Simulation summary

compound & symmetry & functional & result \\
\hline
NiCu$_2$Au$_8$ intermetallic & C2/m & r2SCAN & average Ni Bader charge 0.39 e; average Cu Bader charge 0.41 e; average Au Bader charge -0.15 e \\
ThInH & Cmcm & r2SCAN & average volume of thorium atoms by Bader partitioning 24.4 Å³; average volume of indium atoms by Bader partitioning 27.9 Å³; average volume of hydrogen atoms by Bader partitioning 7.5 Å³ \\